Computed values

Within PBEsol on r2SCAN geometries, a vacant Cu site in amorphous Cu₅₀Zr₅₀ (mean value over the sites sampled) (remark: not checked against measurements; a learned potential made the glass; sites were chosen for an easy hop of the host's atom) is found to have a barrier for a neighbouring Cu atom to hop in of 0.83 eV.